Q: What does rev-vdW-DF2 give for the band of the O-H stretch of hydrogen-bonded OH bonded to Hf and Si (one mode per cell) at the reacting site before the step O-HfI3* + H2O → O-HfI2(OH)* + HI (earlier: HfI4 binds at O-H and loses I as HI) on hydroxylated (101) face of α-cristobalite SiO2 with 4.9 OH nm⁻² present as single silanols (simulation cell of 1.6 nm²)?
A: The mean length of the stretching bonds is 0.992 Å.

Task: estimate the PBEsol result for the band of the Al-O stretch of O bonded to Al and Hf (mixed with the Hf-O stretch of O bonded to Al and Hf; one mode per cell) at the reacting site after the step O-H* + HfCl4 → O-HfCl3* + HCl on AlN(10-10), with one OH on each top Al and one H on each top N (0.9 nm² cell) (remark: the product may have lower forms).
Answer: mean length of the stretching bonds 1.741 Å

Task: estimate the rev-vdW-DF2 result for the band of the C-C stretch of CH bonded to two C and Hf (mixed with the bend of CH bonded to two C and Hf; the higher in wavenumber of 2 such; 2 modes per cell) at the reacting site after the step HfCp(NMe2)3 → Hf(C5H5)(NMe2)2* + NMe2* on bare buckled-dimer Si(100)-p(2×2) surface (simulation cell of 1.2 nm²) (remark: the product may have lower forms).
Answer: mean length of the stretching bonds 1.423 Å

Task: estimate the rev-vdW-DF2 result for the band of the Ga-O stretch of OH bonded to Ga (4 modes per cell) at the reacting site before the step O-H* + SiMe3(NMe2) → O-SiMe3* + HNMe2 on OH/H-terminated GaAs(110) (one OH on each surface Ga, one H on each surface As) (simulation cell of 1.4 nm²).
Answer: mean length of the stretching bonds 1.837 Å

Q: What does r2SCAN+rVV10 give for the band of the O-H stretch of OH bonded to Ga (one mode per cell) at the reacting site after the step O-H* + O-ZnEt* → (O)2Zn* + C2H6 (earlier: ZnEt2 binds at O-H and loses Et as C2H6) on amorphous InGaZnO4 with 6.9 OH/nm² (simulation cell of 1.2 nm²) (remark: one small patch, and a learned potential made the glass; the product may have lower forms)?
A: The mean length of the stretching bonds is 0.962 Å and the Cartesian force constant between the bond's two atoms (along the bond) is 50.1 eV/Å².

Q: What does PBEsol give for the band of the symmetric Ru-N stretch of NH2 bonded to two Ru (one mode per cell) at the reacting site before the step NH2* → NH* + H* (earlier: NH2 is adsorbed alone) on clean Ru(0001) (simulation cell of 1.0 nm²)?
A: The mean length of the stretching bonds is 2.091 Å.

Q: What does PBEsol give for the band of the O-H stretch of OH bonded to Ga (2 modes per cell) on GaN(0001) with Ga on-top site coverages θ(OH) = 0.75 and θ(H2O) = 0.25 (simulation cell of 1.0 nm²) (remark: the slab has an unscreened polarization field; another conformer than in r2SCAN+rVV10)?
A: The mean length of the stretching bonds is 0.975 Å.

Task: estimate the r2SCAN+rVV10 result for the band of the O-H stretch of hydrogen-bonded OH bonded to two Hf (the higher in wavenumber of 2 such; one mode per cell) at the reacting site after the step O-H* + O-HfCl3* → (O)2HfCl2* + HCl (earlier: HfCl4 binds at O-H and loses Cl as HCl) on amorphous HfO2 with 6.7 OH/nm² (simulation cell of 1.2 nm²) (remark: one small patch, and a learned potential made the glass; the product may have lower forms).
Answer: mean length of the stretching bonds 0.970 Å, Cartesian force constant between the bond's two atoms (along the bond) 45.5 eV/Å² and hydrogen-bond length from H to O 2.18 Å

Q: What does rev-vdW-DF2 give for the band of the antisymmetric Hf-N stretch of N bonded to two C and Hf (mixed with the rock of CH3 bonded to N; symmetric N-C stretch of CH3 bonded to N; one mode per cell) at the reacting site after the step S-H* + Hf(NMe2)4 → S-Hf(NMe2)3* + HNMe2 on SH/H-terminated Ge(100)-(2×1) (one of each per dimer, all SH on the same side of the dimer row) (simulation cell of 1.3 nm²) (remark: the product may have lower forms)?
A: The mean length of the stretching bonds is 2.022 Å.

Q: What does r2SCAN+rVV10 give for the band of the Hf-O stretch of O bonded to Hf and three La (mixed with the La-O stretch of O bonded to Hf and three La; one mode per cell) at the reacting site before the step O-H* + O-HfCl3* → (O)2HfCl2* + HCl (earlier: HfCl4 binds at O-H and loses Cl as HCl) on hydroxylated hexagonal La2O3(0001) with 10.0 × 10¹⁴ OH per cm² (simulation cell of 1.2 nm²) (remark: one of several forms of this termination)?
A: The mean length of the stretching bonds is 1.952 Å, the Cartesian force constant between the bond's two atoms (along the bond) is 15.9 eV/Å² and the share of the named motion in the band is 58 %.

Q: What does rev-vdW-DF2 give for the band of the O-H stretch of weakly hydrogen-bonded OH bonded to Hf and Si (one mode per cell) at the reacting site after the step O-H* + HfCl4 → O-HfCl3* + HCl on 4H-SiC(0001) slab with one OH adsorbed on every first-layer Si atom (simulation cell of 1.0 nm²) (remark: an idealized termination; the product may have lower forms)?
A: The mean length of the stretching bonds is 0.988 Å.

Task: estimate the r2SCAN+rVV10 result for the band of the C-C stretch of CH bonded to two C (mixed with the antisymmetric deformation of CH3 bonded to C; bend of CH bonded to two C; the lower in wavenumber of 2 such; one mode per cell) at the reacting site after the step O-H* + Hf(MeCp)2Me(OMe) → O-Hf(MeCp)2(OMe)* + CH4 on OH-terminated α-Al2O3(0001) with 15.3 bridging OH nm⁻² (simulation cell of 1.4 nm²) (remark: the product may have lower forms).
Answer: mean length of the stretching bonds 1.393 Å, Cartesian force constant between the bond's two atoms (along the bond) 32.8 eV/Å² and share of the named motion in the band 40 %

Q: What does PBEsol give for the band of the symmetric Mo-C stretch of CH2 bonded to C and three Mo (mixed with the skeletal bend at CH2 bonded to C and three Mo; skeletal bend at Mo bonded to C and 10 Mo; one mode per cell) at the reacting site after the step ZnEt2 → ZnEt* + Et* on bare Mo(110) (1.1 nm² cell) (remark: the product may have lower forms)?
A: The mean length of the stretching bonds is 2.255 Å.

Q: What does rev-vdW-DF2 give for the band of the symmetric C-H stretch of CH2 bonded to C and Rh (mixed with the antisymmetric C-H stretch of CH3 bonded to C; symmetric C-H stretch of CH3 bonded to C; one mode per cell) at the reacting site after the step ZnEt2 → ZnEt* + Et* on clean Rh(111) (simulation cell of 1.0 nm²) (remark: the product may have lower forms)?
A: The mean length of the stretching bonds is 1.104 Å.

Task: estimate the PBEsol result for the band of the symmetric N-H stretch of weakly hydrogen-bonded NH2 bonded to Si (5 modes per cell) at the reacting site before the step Ru(dmbd)(CO)3 → Ru(dmbd)(CO)2* + CO (dmbd = 2,3-dimethylbutadiene) on (0001)-oriented β-Si3N4 with 6.0 NH2 and 6.0 NH surface species per nm² (simulation cell of 1.5 nm²).
Answer: mean length of the stretching bonds 1.023 Å

Task: estimate the r2SCAN+rVV10 result for the band of the symmetric C-H stretch of CH3 bonded to N (2 modes per cell) at the reacting site after the step SiMe3* → SiMe2* + Me* (earlier: SiMe3(NMe2) dissociates at its bond to NMe2) on bare Al(111) (1.1 nm² cell) (remark: the product may have lower forms).
Answer: mean length of the stretching bonds 1.097 Å and Cartesian force constant between the bond's two atoms (along the bond) 28.7 eV/Å²

Q: What does r2SCAN+rVV10 give for the band of the O-H stretch of OH bonded to three Mg (2 modes per cell) at the reacting site after the step O-H* + Hf(NMe2)4 → O-Hf(NMe2)3* + HNMe2 on MgO(111) hydroxylated to 13.1 bridging OH per nm² (simulation cell of 0.9 nm²) (remark: the product may have lower forms)?
A: The mean length of the stretching bonds is 0.957 Å and the Cartesian force constant between the bond's two atoms (along the bond) is 51.5 eV/Å².

Task: estimate the PBEsol result for the band of the Ge-H stretch of GeH bonded to Ge and two Si (one mode per cell) at the reacting site after the step O-H* + Hf(NMe2)4 → O-Hf(NMe2)3* + HNMe2 on Si0.5Ge0.5(100), dimers OH-terminated on Si and H-terminated on Ge, alternating sides along the row (simulation cell of 1.2 nm²) (remark: one random arrangement of the alloy; the product may have lower forms).
Answer: mean length of the stretching bonds 1.557 Å